DFT results

Crystal & Space group & Theory & Result \\
\hline
BaMnSi & P4/nmm & r2SCAN+rVV10 & barium 5d density of states at the Fermi energy per eV per barium atom 0.15; manganese 3d density of states at the Fermi energy per eV per manganese atom 0.16; silicon 3p density of states at the Fermi energy per eV per silicon atom 0.15 \\
SrAgTe2S4 & I-42m & r2SCAN & silver 4d density of states at the Fermi energy per eV per silver atom 0.045; strontium 4d density of states at the Fermi energy per eV per strontium atom 0.014; tellurium 5s density of states at the Fermi energy per eV per tellurium atom 0.014; tellurium 5p density of states at the Fermi energy per eV per tellurium atom 0.54; sulfur 3p density of states at the Fermi energy per eV per sulfur atom 0.14 \\
Hf$_{3}$Ir$_{2}$PdAl$_{3}$ intermetallic & No. 189 & r2SCAN & hafnium 5d density of states at the Fermi energy per eV per hafnium atom 0.52; iridium 5d density of states at the Fermi energy per eV per iridium atom 0.56; palladium 4d density of states at the Fermi energy per eV per palladium atom 0.13; aluminum 3p density of states at the Fermi energy per eV per aluminum atom 0.37 \\
LuTl$_{3}$ intermetallic & No. 221 & r2SCAN & lutetium 5d density of states at the Fermi energy per eV per lutetium atom 0.72; lutetium 4f density of states at the Fermi energy per eV per lutetium atom 0.001; thallium 6s density of states at the Fermi energy per eV per thallium atom 0.074; thallium 6p density of states at the Fermi energy per eV per thallium atom 0.30 \\